At the r2SCAN on HSE06 geometries level, S on the N site in 2H-aluminum nitride (charge 0, spin 1/2, about Cs symmetry, nucleus: Al with 4 N at 1.88 to 1.91 Å, 3.26 Å from the atom with the most spin) shows a ²⁷Al nuclear quadrupole coupling constant (NQCC) of -2.40 MHz and a N↑ − N↓ in the atom's Voronoi cell of 0.012 electrons.
According to HSE06 hybrid DFT, Ga on Al's site next to Hf on Al's site in θ-Al2O3 (space group C2/m) (charge 0, spin 1/2, on the Al site with 4 O at a mean 1.77 Å and the Al site with 6 O at a mean 1.93 Å, about C1 symmetry, nucleus: Al with 6 O at 1.83 to 2.00 Å, 3.06 Å from the atom with the most spin) (remark: this charge is never the stable one) has a ²⁷Al nuclear quadrupole coupling constant (NQCC) of -4.00 MHz, a nuclear quadrupole coupling asymmetry η of 0.53, a N↑ − N↓ in the atom's Voronoi cell of 0.008 electrons, a net s-electron spin within the atom's projector augmented-wave sphere of 0.005 electrons, a p-orbital spin population in the atom's PAW sphere of 0.003 electrons and an integrated d spin density inside the atomic PAW sphere of 0.001 electrons.